DFT results

formula & symmetry & theory & calculated direct band gap [eV] \\
\hline
Sn$_{2}$PtS$_{6}$ & C2/m & revPBE0+SOC & 2.845 \\